Q: What does r²SCAN give for Ga<sub>9</sub>Pd<sub>2</sub>Sc<sub>3</sub> (No. 71)?
A: The Re(ε) at 633 nm is -0.59 and the imaginary dielectric function ε<sub>2</sub>(633 nm) is 35.

Task: estimate the r²SCAN result for GaAg<sub>2</sub>Ba<sub>2</sub> (No. 12).
Answer: volume dependence of the magnetic moment, ∂ln m/∂ln V 0.56 and bulk modulus under hydrostatic loading 27.5 GPa

Q: What does r²SCAN+U+rVV10 give for vanadyl molybdate (VMoO<sub>5</sub>) (No. 8)?
A: The electron band mass is 6.80 mₑ.

Task: estimate the r²SCAN result for SrAu4Zn2Al (R-3m).
Answer: reflectivity (450 nm) 69 %, reflectivity (550 nm) 65 %, reflectivity (633 nm) 70 % and reflectivity (650 nm) 71 %

Q: What does r²SCAN+rVV10 give for C12H8MoN2O4Zn (P21/m)?
A: The average volume per atom is 10.2 Å³/atom.

Task: estimate the r²SCAN+rVV10 result for YHoGeI<sub>2</sub> (No. 156).
Answer: basal-plane hole effective mass 0.64 mₑ and hole effective mass along [001] 9.4 mₑ

Q: What does r²SCAN give for Sr5AgGa2 (I4/mcm)?
A: The Ga–Ga nearest-neighbor distance is 2.53 Å, the shortest Sr–Ga bond length is 3.36 Å and the shortest Sr–Ag bond length is 3.55 Å.

Q: What does r²SCAN+U shifted to the HSE06 gap give for manganese tris(metaphosphate) (MnP<sub>3</sub>O<sub>9</sub>) (No. 2)?
A: The static refractive index n(0) is 1.67, the high-frequency dielectric constant is 2.78, the RI at 589 nm is 1.70, the optical birefringence (λ → ∞) is 0.113, the birefringence (λ = 589 nm) is 0.136 and the Abbe number V<sub>d</sub> is 31.

Q: What does r²SCAN give for AuPd<sub>8</sub>As<sub>2</sub> (No. 12)?
A: The formation energy per atom is -0.26 eV/atom.

Task: estimate the r²SCAN+rVV10 result for SrLa2InN (P4/mmm).
Answer: Sr 4d projected DOS at the Fermi level (states/eV per Sr atom) 0.31, La 5d projected DOS at the Fermi level (states/eV per La atom) 0.54, La 4f projected DOS at the Fermi level (states/eV per La atom) 0.041, In 5s projected DOS at the Fermi level (states/eV per In atom) 0.008, In 5p projected DOS at the Fermi level (states/eV per In atom) 0.75 and N 2p projected DOS at the Fermi level (states/eV per N atom) 0.027

Q: What does r²SCAN give for CoMg<sub>3</sub>Y (No. 11)?
A: The elastic modulus c<sub>44</sub> is 5.9 GPa, the elastic modulus c<sub>55</sub> is 10.0 GPa, the elastic modulus c<sub>66</sub> is 31.8 GPa, the elastic modulus c<sub>15</sub> is 12.8 GPa, the elastic modulus c<sub>25</sub> is -0.3 GPa and the elastic modulus c<sub>35</sub> is -4.5 GPa.

Q: What does r²SCAN give for Sn<sub>2</sub>B<sub>2</sub>O<sub>5</sub> (No. 1)?
A: The bulk modulus B is 51 GPa.